Calculated properties

r2SCAN+rVV10 run on film of CuAl(10-1) (C2/m) on BaMg2Sb2(0001) (P-3m1) (remark: this method failed a lab check: work of separation) finished: interfacial work of separation = 1.53 J/m2